Computed values

Within r2SCAN, AuRh7 [Fm-3m] is found to have a crystallographic density Dx of 13.44 g/cc, a mean nearest-neighbour (NN) spacing of 2.716 Å, a lattice parameter a of 7.682 Å and an average Au-site bond length (12 nearest neighbors) of 2.716 Å.
Within r2SCAN, tetragonal GaHf8N4 [I4/m, #87] is found to have a crystallographic density Dx of 12.92 g/cc, a mean nearest-neighbour (NN) spacing of 2.268 Å, a lattice parameter a of 11.11 Å, a c-axis lattice parameter of 3.233 Å and an average Hf-site bond length (3 nearest neighbors) of 2.237 Å.